* initially bare anatase TiO$_2$(001) surface at an adsorbed HCl coverage of 1.6 nm⁻², removal of one surface atom as H2O(g), 1.28 nm² cell: RPBE//r²SCAN+rVV10 (remark: not checked against measurements; a rebuilt layer, which a real surface needn't reach; an upper bound; the starting surface has a lower form) removal energy at the easiest site found, with any ligands taken from the surface 1.58 eV